Q: What does DFT (PBEsol) give for GaAl4P5 [I-4m2]?
A: The B0 is 87 GPa.

Task: estimate the DFT (PBEsol) result for SrMg2Zr3N6 [C2/m].
Answer: B0 174 GPa

Task: estimate the MACE-MPA-0 (machine-learned potential) result for ScRuNiIn [F-43m, #216].
Answer: B0 139 GPa

Task: estimate the PET-OMat-S (machine-learned potential) result for Na2CaMgAs2 [P-4m2, #115].
Answer: B0 27 GPa

Task: estimate the DFT (PBEsol) result for LaPtP [P63/mmc].
Answer: B0 127 GPa

Q: What does r2SCAN meta-GGA give for MnCr3Al2B4 [Cm, #8]?
A: The B0 is 248 GPa.

Q: What does PET-OMat-S (machine-learned potential) give for Zr2Zn2AlIn3 [Fmmm]?
A: The B0 is 87 GPa.

Q: What does DFT (PBEsol) give for Ga7PAs5Sb [R3m, #160]?
A: The B0 is 67 GPa.

Q: What does DFT-LDA give for Nb3W5 [Im-3m]?
A: The B0 is 279 GPa.

Task: estimate the MACE-MPA-0 (machine-learned potential) result for Ti5AlMo3Ni3 [Cmm2].
Answer: B0 146 GPa

Q: What does r2SCAN meta-GGA give for Cd3Mn3S2Se4 [P-3m1] (remark: not the ground state)?
A: The B0 is 76 GPa.

Task: estimate the DFT (PBEsol) result for MgSc2In [Pmmm, #47].
Answer: B0 62 GPa